Computed values

According to r2SCAN, Sr on the Nb site (site 1 of 3) in orthorhombic Nb5Si3 [Fmmm, no. 69] (sublattice concentration 1/20) has a density of states within about 0.4 eV of the Fermi level of 0.402 states/eV per atom.
At the PBEsol level, Pb substituting for Pd (site 1 of 2) in Fe5PtPd2Ni2 [P4mm] (12.5% Pb) shows a density of states within about 0.4 eV of the Fermi level of 0.812 states/eV per atom, a spin polarisation near the Fermi level of -50.19 %, a net spin moment of the cell of 63.3 μB and a largest spin moment on one atom of 2.861 μB.
According to HISS, Ti on the vanadium site (site 3 of 3) in trigonal HfV3In2C2 [P3m1, no. 156] (sublattice concentration 1/12) has a density of states within about 0.4 eV of the Fermi level of 0.381 states/eV per atom.
According to PBEsol, O on the N site (site 6 of 7) in tetragonal HfTi3Cr3N7 [I4mm, no. 107] (with 14.3% oxygen) (remark: not the ground state) has a density of states within about 0.4 eV of the Fermi level of 0.464 states/eV per atom, a spin polarisation near the Fermi level of 11.08 %, a net spin moment of the cell of 7.329 μB and a largest spin moment on one atom of 2.608 μB.
According to PBEsol, a neutral missing Mn atom in a sheet of TiMn2S6 (27-atom host supercell) (remark: doubtful: the moment doesn't fit the electron count, so bands are partly filled on this k-mesh) has a density of states within about 0.4 eV of the Fermi level of 0.364 states/eV per atom, a spin polarisation near the Fermi level of -18.09 %, a net spin moment of the cell of 13.41 μB and a largest spin moment on one atom of 2.589 μB.
According to PBEsol, CrV2WN4 [P-6m2] has a density of states within about 0.4 eV of the Fermi level of 0.497 states/eV per atom.
According to LDA, a neutral missing Mg atom (site 3 of 5) in tetragonal Mg14InGa [P4/mmm, no. 123] (64-atom host supercell) (remark: doubtful) has a density of states within about 0.4 eV of the Fermi level of 0.359 states/eV per atom.
According to MVS, Si on the Nb site in L12 NbRu3 (with 25% silicon) has a density of states within about 0.4 eV of the Fermi level of 1.031 states/eV per atom.
According to BEEF-vdW, monoclinic Hf3Ta2Se10 [C2/m, no. 12] has a density of states within about 0.4 eV of the Fermi level of 0.311 states/eV per atom.
At the HSE06 level, a neutral missing La atom in tetragonal La2MnZnN [P4/mmm, no. 123] (30-atom host supercell) shows a density of states within about 0.4 eV of the Fermi level of 0.481 states/eV per atom, a net spin moment of the cell of 0.000 μB and a largest spin moment on one atom of 3.489 μB.
According to PBEsol, Ga on the Pt site in tetragonal CrIrPt2 [P4/mmm, no. 123] (sublattice concentration 1/16) has a density of states within about 0.4 eV of the Fermi level of 0.945 states/eV per atom, a spin polarisation near the Fermi level of 54.17 %, a net spin moment of the cell of 18.19 μB and a largest spin moment on one atom of 2.463 μB.
At the HSE12s level, Ni on the Co site in hexagonal Sc2CoAl3 [P63/mmc, no. 194] (with 16.7% nickel) shows a density of states within about 0.4 eV of the Fermi level of 0.444 states/eV per atom.
According to r²SCAN+SOC, Ag on the Ga site in MAX-phase V2GaC (sublattice concentration 1/8) has a density of states within about 0.4 eV of the Fermi level of 0.571 states/eV per atom.
At the HSE06 level, Pt substituting for Au (next to 4 Al, 1 Au and 5 Mn) in Mn2Au3Al [P4mm] (1 in 12) shows a density of states within about 0.4 eV of the Fermi level of 0.214 states/eV per atom, a spin polarisation near the Fermi level of 6.83 %, a net spin moment of the cell of 36.11 μB and a largest spin moment on one atom of 4.440 μB.
According to r2SCAN, a neutral Ni-on-Ge antisite (4-fold site) in Ba2Pt4NiGe3 [P-4m2] (30-atom cell) has a density of states within about 0.4 eV of the Fermi level of 0.702 states/eV per atom.
At the LDA level, a neutral Re-on-Nb antisite (site 2 of 2) in Nb2MoReSe8 [Pmm2] (24-atom cell) shows a density of states within about 0.4 eV of the Fermi level of 0.378 states/eV per atom.